Q: What does r²SCAN give for monoclinic GaCaSrGeN (P21/m) (calculated at 300 K)?
A: The lattice thermal conductivity within one 100 nm grain (a) is 2.3 W/(m K), the lattice thermal conductivity within one 100 nm grain (b) is 3.7 W/(m K) and the lattice thermal conductivity within one 100 nm grain (c) is 1.5 W/(m K).